{"formula": "hexagonal Zr4Al3", "sg": "P6/mmm", "case": "Zr-rich by 0.2 at.%", "xc": "PBEsol + transition-state theory with r2SCAN vibrations", "remark": "the same calculation in r2SCAN missed its lab check on diffusion in compounds; leaves out a mechanism that could be faster; a lower path may exist", "local Arrhenius slope −kB ∂ln D/∂(1/T) at 300 °C for net-transport, non-tracer D of Al along c [eV]": 5.88, "log₁₀ of the c-axis Al diffusivity for net mass transport (not the tracer diffusivity) in cm²/s at 100 °C": -75.4, "log₁₀ of the c-axis Al diffusivity for net mass transport (not the tracer diffusivity) in cm²/s at 300 °C": -47.7, "log₁₀ of the c-axis Al diffusivity for net mass transport (not the tracer diffusivity) in cm²/s at 400 °C": -40.0}
{"formula": "Pt2Al3", "sg": "P-3m1", "case": "0.2 at.% excess Al", "xc": "r2SCAN + transition-state theory with r2SCAN vibrations", "remark": "this method missed its lab check on diffusion in compounds; a lower path may exist", "local Arrhenius slope −kB ∂ln D/∂(1/T) at 300 °C for net-transport, non-tracer D of Al within the basal plane [eV]": 1.94, "log10 of the mass-transport (not tracer) diffusion coefficient of Al in cm²/s at 100 °C in the basal plane": -28.6, "log10 of the mass-transport (not tracer) diffusion coefficient of Al in cm²/s at 300 °C in the basal plane": -19.5, "log10 of the mass-transport (not tracer) diffusion coefficient of Al in cm²/s at 400 °C in the basal plane": -17.0, "in-plane (basal) D0 for net mass transport of Al, non-tracer [cm²/s]": 0.004, "ΔV* for Al diffusion ⊥ c (net transport, not tracer) [atomic volumes]": -0.54}
{"formula": "orthorhombic Cu3Al", "sg": "Pmmn", "case": "off-stoichiometric with 0.2 at% extra Al, axes chosen so that a < b", "xc": "PBEsol + transition-state theory with r2SCAN vibrations", "remark": "the same calculation in r2SCAN missed its lab check on diffusion in compounds; leaves out a mechanism that could be faster; a lower path may exist", "activation energy for net-transport (not tracer) diffusion of Al along the b axis at 300 °C [eV]": 1.68, "log10 of the mass-transport (non-tracer) diffusion coefficient of Al along the b axis in cm²/s at 100 °C": -27.1, "log10 of the mass-transport (non-tracer) diffusion coefficient of Al along the b axis in cm²/s at 300 °C": -19.2, "log10 of the mass-transport (non-tracer) diffusion coefficient of Al along the b axis in cm²/s at 400 °C": -16.9}
{"formula": "monoclinic CuAl", "sg": "C2/m", "case": "0.2 at.% Cu-rich, unit cell with β = 125°", "xc": "PBEsol + transition-state theory with r2SCAN vibrations", "remark": "the same calculation in r2SCAN missed its lab check on diffusion in compounds; leaves out a mechanism that could be faster; a lower path may exist", "activation energy for net-transport (not tracer) diffusion of Al along the a axis at 300 °C [eV]": 1.70, "log10 of the mass-transport (non-tracer) diffusion coefficient of Al along the a axis in cm²/s at 100 °C": -25.0, "log10 of the mass-transport (non-tracer) diffusion coefficient of Al along the a axis in cm²/s at 300 °C": -16.9, "log10 of the mass-transport (non-tracer) diffusion coefficient of Al along the a axis in cm²/s at 400 °C": -14.7}
{"formula": "cubic Zr3Al", "sg": "Pm-3m", "case": "stoichiometric composition", "xc": "PBEsol + transition-state theory with r2SCAN vibrations", "remark": "the same calculation in r2SCAN missed its lab check on diffusion in compounds; leaves out a mechanism that could be faster; a lower path may exist", "activation energy for net-transport (not tracer) diffusion of Al at 300 °C [eV]": 3.97, "log10 of the mass-transport (non-tracer) diffusion coefficient of Al in cm²/s at 100 °C": -52.7, "log10 of the mass-transport (non-tracer) diffusion coefficient of Al in cm²/s at 300 °C": -34.0, "log10 of the mass-transport (non-tracer) diffusion coefficient of Al in cm²/s at 400 °C": -28.8}
{"formula": "rhombohedral Al5Mo", "sg": "R-3c", "case": "stoichiometric composition", "xc": "RPBE + transition-state theory with r2SCAN vibrations", "remark": "the same calculation in r2SCAN missed its lab check on diffusion in compounds; a lower path may exist", "local Arrhenius slope −kB ∂ln D/∂(1/T) at 300 °C for net-transport, non-tracer D of Al along c [eV]": 1.38, "log₁₀ of the c-axis Al diffusivity for net mass transport (not the tracer diffusivity) in cm²/s at 100 °C": -20.2, "log₁₀ of the c-axis Al diffusivity for net mass transport (not the tracer diffusivity) in cm²/s at 300 °C": -13.7, "log₁₀ of the c-axis Al diffusivity for net mass transport (not the tracer diffusivity) in cm²/s at 400 °C": -12.0}
{"formula": "cubic OsAl", "sg": "Pm-3m", "case": "Os-rich by 0.2 at.%", "xc": "PBEsol + transition-state theory with r2SCAN vibrations", "remark": "the same calculation in r2SCAN missed its lab check on diffusion in compounds; a lower path may exist", "activation energy for net-transport (not tracer) diffusion of Al at 300 °C [eV]": 3.76, "log10 of the mass-transport (non-tracer) diffusion coefficient of Al in cm²/s at 100 °C": -57.2, "log10 of the mass-transport (non-tracer) diffusion coefficient of Al in cm²/s at 300 °C": -39.5, "log10 of the mass-transport (non-tracer) diffusion coefficient of Al in cm²/s at 400 °C": -34.6}
{"formula": "orthorhombic HfAl", "sg": "Cmcm", "case": "Al-rich by 0.2 at.%", "xc": "r2SCAN + transition-state theory with r2SCAN vibrations", "remark": "this method missed its lab check on diffusion in compounds; a lower path may exist", "local Arrhenius slope −kB ∂ln D/∂(1/T) at 300 °C for net-transport, non-tracer D of Al along c [eV]": 3.99, "log₁₀ of the c-axis Al diffusivity for net mass transport (not the tracer diffusivity) in cm²/s at 100 °C": -53.4, "log₁₀ of the c-axis Al diffusivity for net mass transport (not the tracer diffusivity) in cm²/s at 300 °C": -34.6, "log₁₀ of the c-axis Al diffusivity for net mass transport (not the tracer diffusivity) in cm²/s at 400 °C": -29.4, "D0 of Al for net transport (not tracer), ∥ c [cm²/s]": 3, "c-axis diffusion activation volume of Al for net transport, not tracer diffusion [atomic volumes]": 0.75}
{"formula": "Os2Al3", "sg": "I4/mmm", "case": "0.2 at.% excess Al", "xc": "r2SCAN + transition-state theory with r2SCAN vibrations", "remark": "this method missed its lab check on diffusion in compounds; a lower path may exist; uses lower magnetic states in which it wasn't relaxed", "local Arrhenius slope −kB ∂ln D/∂(1/T) at 300 °C for net-transport, non-tracer D of Al along c [eV]": 3.71, "log₁₀ of the c-axis Al diffusivity for net mass transport (not the tracer diffusivity) in cm²/s at 100 °C": -55.2, "log₁₀ of the c-axis Al diffusivity for net mass transport (not the tracer diffusivity) in cm²/s at 300 °C": -37.7, "log₁₀ of the c-axis Al diffusivity for net mass transport (not the tracer diffusivity) in cm²/s at 400 °C": -32.9, "D0 of Al for net transport (not tracer), ∥ c [cm²/s]": 8e-06, "c-axis diffusion activation volume of Al for net transport, not tracer diffusion [atomic volumes]": 0.77}
{"formula": "orthorhombic Ni5Al3", "sg": "Cmmm", "case": "off-stoichiometric with 0.2 at% extra Ni, axes chosen so that a < b", "xc": "PBEsol + transition-state theory with r2SCAN vibrations", "remark": "the same calculation in r2SCAN missed its lab check on diffusion in compounds; a lower path may exist; a lower form of the defect may exist", "activation energy for net-transport (not tracer) diffusion of Al along the a axis at 300 °C [eV]": 3.41, "log10 of the mass-transport (non-tracer) diffusion coefficient of Al along the a axis in cm²/s at 100 °C": -48.2, "log10 of the mass-transport (non-tracer) diffusion coefficient of Al along the a axis in cm²/s at 300 °C": -32.3, "log10 of the mass-transport (non-tracer) diffusion coefficient of Al along the a axis in cm²/s at 400 °C": -27.8}
{"formula": "tetragonal Al4Ca", "sg": "I4/mmm", "case": "Ca-rich by 0.2 at.%", "xc": "PBEsol + transition-state theory with r2SCAN vibrations", "remark": "the same calculation in r2SCAN missed its lab check on diffusion in compounds; a lower path may exist", "local Arrhenius slope −kB ∂ln D/∂(1/T) at 300 °C for net-transport, non-tracer D of Al along c [eV]": 0.27, "log₁₀ of the c-axis Al diffusivity for net mass transport (not the tracer diffusivity) in cm²/s at 100 °C": -7.4, "log₁₀ of the c-axis Al diffusivity for net mass transport (not the tracer diffusivity) in cm²/s at 300 °C": -6.1, "log₁₀ of the c-axis Al diffusivity for net mass transport (not the tracer diffusivity) in cm²/s at 400 °C": -5.7}
{"formula": "monoclinic AuAl", "sg": "P21/m", "case": "0.2 at.% Al-rich, unit cell with β = 92°", "xc": "RPBE + transition-state theory with r2SCAN vibrations", "remark": "the same calculation in r2SCAN missed its lab check on diffusion in compounds; a lower path may exist", "Arrhenius activation energy at 300 °C of the net-transport (not tracer) diffusivity of Al (across (100)) [eV]": 1.78, "log10 of the net-transport (not tracer) diffusivity of Al in cm²/s at 100 °C (across (100))": -22.0, "log10 of the net-transport (not tracer) diffusivity of Al in cm²/s at 300 °C (across (100))": -15.0, "log10 of the net-transport (not tracer) diffusivity of Al in cm²/s at 400 °C (across (100))": -12.7}
{"formula": "tetragonal Ru2Al3", "sg": "I4/mmm", "case": "Al-rich by 0.2 at.%", "xc": "RPBE + transition-state theory with r2SCAN vibrations", "remark": "the same calculation in r2SCAN missed its lab check on diffusion in compounds; uses lower magnetic states in which it wasn't relaxed; a lower path may exist", "local Arrhenius slope −kB ∂ln D/∂(1/T) at 300 °C for net-transport, non-tracer D of Al along c [eV]": 3.34, "log₁₀ of the c-axis Al diffusivity for net mass transport (not the tracer diffusivity) in cm²/s at 100 °C": -49.1, "log₁₀ of the c-axis Al diffusivity for net mass transport (not the tracer diffusivity) in cm²/s at 300 °C": -33.4, "log₁₀ of the c-axis Al diffusivity for net mass transport (not the tracer diffusivity) in cm²/s at 400 °C": -29.0}
{"formula": "AuAl2", "sg": "Fm-3m", "case": "stoichiometric crystal", "xc": "r2SCAN + transition-state theory with r2SCAN vibrations", "remark": "this method missed its lab check on diffusion in compounds; a lower path may exist", "activation energy for net-transport (not tracer) diffusion of Al at 300 °C [eV]": 2.66, "log10 of the mass-transport (non-tracer) diffusion coefficient of Al in cm²/s at 100 °C": -36.3, "log10 of the mass-transport (non-tracer) diffusion coefficient of Al in cm²/s at 300 °C": -23.8, "log10 of the mass-transport (non-tracer) diffusion coefficient of Al in cm²/s at 400 °C": -20.3, "diffusion prefactor D0 for net transport of aluminum, not tracer [cm²/s]": 0.4, "activation volume describing the pressure dependence of the net-transport, non-tracer diffusivity of Al [atomic volumes]": 1.01}
{"formula": "orthorhombic ZrAl", "sg": "Cmcm", "case": "Zr-rich by 0.2 at.%", "xc": "PBEsol + transition-state theory with r2SCAN vibrations", "remark": "the same calculation in r2SCAN missed its lab check on diffusion in compounds; a lower path may exist", "local Arrhenius slope −kB ∂ln D/∂(1/T) at 300 °C for net-transport, non-tracer D of Al along c [eV]": 2.09, "log₁₀ of the c-axis Al diffusivity for net mass transport (not the tracer diffusivity) in cm²/s at 100 °C": -33.2, "log₁₀ of the c-axis Al diffusivity for net mass transport (not the tracer diffusivity) in cm²/s at 300 °C": -23.4, "log₁₀ of the c-axis Al diffusivity for net mass transport (not the tracer diffusivity) in cm²/s at 400 °C": -20.6}